First-principles data

crystal & symmetry & expt. & method & result \\
\hline
double perovskite Ba2NiMoO6 & Fm-3m & - & r2SCAN+U & computed minimum vertical gap between the valence and conduction bands 2.83 eV \\
K2PtH3 & Cmmm & - & HSE06 & computed minimum vertical gap between the valence and conduction bands 1.81 eV \\
FeVO4 & Imma & FeVO4 (phase not stated): density = 3.65 g/cm³ (crystalline phase) & r2SCAN+U & density 4.52 g/cm3 \\
Te4O11F2 & C2/c, No. 15 & - & r2SCAN & bulk elastic modulus 101 GPa \\